DFT results

According to MS0, Zn substituting for Mg (next to 4 Ag and 2 Mg) in Sr2Mg3Ag2 in C2/m (1 in 12) (remark: doubtful: it includes the strain energy of another functional's geometry) has an energy of substitution of 0.12 eV.

At the PBEsol+D3(BJ) level, substitutional Rb on the Ba site (Rb_Ba) in BaMgB2O5 in C2, no. 5 (1 of 6 replaced) shows a net spin magnetisation per cell of 0.993 μB and a highest spin magnetic moment among all atomic sites of 0.086 μB.